Computed values

When a (110) film of MgNi2Ga (about 8 Å thick, with Sn for the outermost Ga) is calculated with r²SCAN, the density of states within about 0.2 eV of the Fermi level is 0.610 states/eV per atom.
We ran GGA-PBEsol on HfMoO<sub>4</sub> (hafnium molybdenum oxide) (I4<sub>1</sub>/amd) (remark: without LO-TO splitting) and found that its top optical phonon is 676 cm⁻¹.
We ran r²SCAN on tetragonal KRb3Cl8F4 (I4/mmm, no. 139) and found that its volume is 26 Å³ per atom.
When CuBi3O6 (P2/m) is calculated with vdW-DF3-opt2 (remark: doubtful), the hole mass (harmonic mean over directions) is 2.451 m_e.